First-principles data

- monoclinic Pb₃Te₄ (C2/m): r2SCAN formation enthalpy -0.4 eV atom⁻¹
- tetragonal WTiO₄ (I4₁md): PET-MAD-S 1.6 (machine-learned potential) lowest zone-center optical phonon frequency (negative if imaginary) 122.6 cm^-1